r²SCAN predicts that Br3FrMn (space group P6_3/mmc) (remark: not the ground state) has a maximum spin magnetic moment on a single atom of 4.602 μ_B.